DFT results

n = 3 Ruddlesden–Popper O₁₀Sr₄Ti₃, Naᵢ defect | a hydrogen-like model (on r²SCAN's band mass) (remark: a hydrogen-like estimate) | defect donor level below the conduction band edge: 0.00 eV | deepest defect transition level, from the nearer of the VBM and CBM: 0.00 eV
alpha-quartz O₂Si | TASK | theoretical Eg,dir^TASK − Eg,fund^TASK: 0.27 eV
Pd2AuHg (Fm-3m), (110) surface | r2SCAN | specific surface energy: 1.08 J m⁻²
(111) AlAuNi₂ surface (P4/mmm), without spin polarization | r2SCAN | vacuum work function: 5.02 eV
ordered Hf₀.₇₅Ti₀.₂₅O₂ (P-1), Cr(Hf) defect | the study of a defect in HSE06 (with r²SCAN's lattice and size correction) | HSE06 donor charge transition level below the conduction band minimum: 3.52 eV | defect acceptor ionization energy EA − EV calculated with HSE06: 1.69 eV | HSE06 depth of the defect's deepest level from the nearer band edge: 1.69 eV
BaSr4O5 (C2/m) | a search for surface states (r²SCAN) (remark: may differ on a face or cut of like energy) | theoretical extension of empty surface states into the gap from the conduction band edge: 0.28 eV | theoretical band gap narrowing due to occupied surface states: 0.23 eV | theoretical portion of the bandgap spanned by surface states: 0.51 eV
Al₂O₄Zn spinel (Fd-3m) | HSE06 with spin-orbit coupling | HSE06 direct–fundamental gap difference including SOC: 0.00 eV | HSE06 band gap reduction due to spin-orbit coupling: 0.01 eV
ordered CdSn₀.₅Si₀.₅As₂ (I-4), Mn(Sn) defect | r²SCAN+rVV10, against HSE06's band edges | deepest defect transition level, from the nearer of the VBM and CBM: 0.25 eV
(111) Al₈Fe₄Sm surface (I4/mmm) | r2SCAN | specific surface energy: 1.75 J m⁻²
O₁₂Ru₃Sr₄Zr (C2/m) | HSE06 | theoretical band gap Eg: 1.40 eV
ordered ZnSe₀.₇₅S₀.₂₅ (P-43m) | r²SCAN+rVV10 | heat of formation: -0.86 eV atom⁻¹
LiNiSb2 (P-3m1), (10-12) surface, no spin | r2SCAN | vacuum work function: 4.25 eV
C₄NbZr₃ (R-3m) | r2SCAN | bulk modulus: 250 GPa
Y2Ti2O5S2 (I4/mmm), (100) surface | HSE06, as a correction to r²SCAN | IP (HSE06): 5.57 eV | EA (HSE06): 3.59 eV
(01-15) In₄Se₈Sn surface (R3m) | r2SCAN | specific surface energy: 0.29 J m⁻²
NdPa2O6 (P-3m1) | HSE06 | heat of formation: -3.79 eV atom⁻¹
B₅Cu₃Pt₉ (P-62m) | r2SCAN | bulk modulus: 248 GPa
SbSn₅Te₄ (R-3m) | r²SCAN+rVV10 | heat of formation: -0.21 eV atom⁻¹
perovskite CaO₃Tc, Va(O)⁰ defect | r2SCAN | total magnetic moment change ΔM upon vacancy formation: 0.00 μ_B
InRhSm (P-62m) | r2SCAN | shear elastic modulus: 33 GPa | elastic modulus (E): 89 GPa
O₈SrTiV₂ (C2/m) | r2SCAN | donor level depth EC − ED (hydrogenic model): 102.7 meV | effective donor Bohr radius aD: 3.8 Å | static dielectric constant for point-charge screening: 19.9
OsPdSb₆ (C2/m) | r²SCAN+rVV10 | bulk modulus: 99 GPa
Al₂GeMn₂ (C2/m) | r2SCAN | calculated density: 5.08 g/cm³ | decomposition energy (negative if stable): 139 meV per atom | cohesive energy: 3.63 eV atom⁻¹ | DOS at EF: 0.30 per eV per atom
Ge₂Se₃ (P2₁/c) | r²SCAN+rVV10 | shear elastic modulus: 15 GPa | elastic modulus (E): 38 GPa; vs experiment: Ge2Se3 (amorphous): shear modulus 8.86 GPa (glass, listed for glass transition range)